DFT results

transition-state theory on optB88-vdW//r2SCAN+rVV10 predicts that tricarbonyl(trimethylenemethane)ruthenium adsorbed on a full inhibitor layer of pivalic acid (bound by tBuCOOH + OH* → C5H9O2* + H2O; 0.7 per nm²) on methylated a-SiO2 (SiOCH model) with 2.8 Si-CH3 and 1.4 OH per nm² (1.45 nm² supercell, gas pressure 10 Pa) (remark: not checked against measurements; one patch of a glass that a learned potential made; the slab may have a lower form; with estimated vibrations) has a log10 of the equilibrium fractional coverage by the intact molecule at 250 °C, ignoring reactions of -7.2.
transition-state theory on ωB97M-V//r2SCAN+rVV10 gives HfI4 adsorbed on β-Si3N4(0001) with 6.0 OH and 6.0 NH per nm² (1.50 nm² cell, gas at 10 Pa) (remark: not checked against measurements; includes a surface proton's move; the slab has a lower form) a log10 of the equilibrium fractional coverage by the intact molecule at 250 °C, ignoring reactions of 0.0.